Computed values

| Crystal | Case | Method | Remark | Bader charge on the attacked Sn atom [e] | QTAIM charge of the leaving O atom [e] |
|---|---|---|---|---|---|
| SnO₂ glass | reaction Sn-O + HCl → Sn-Cl + H-O of one molecule with one Sn-O bond, 2.05 Å reactive Sn–O bond, one picked for a low TS, attacked Sn: 5 O neighbours, leaving-group O: 3 Sn neighbours at 106° and 126° to the bond, before molecule arrival | r²SCAN+rVV10 | a learned potential made the glass | 2.50 | -1.26 |